DFT results

Ga<sub>2</sub>Al<sub>3</sub>B<sub>3</sub>As<sub>8</sub> (space group P-6m2, No. 187) | MACE-MPA-0+D3(BJ) (machine-learned potential) | frequency of the lowest Γ-point optical mode (negative values denote imaginary frequencies) -232.9 cm⁻¹
Hf3Ru3GeSi2 (space group P-62m) | r²SCAN | ΔE<sub>f</sub> -0.9 eV per atom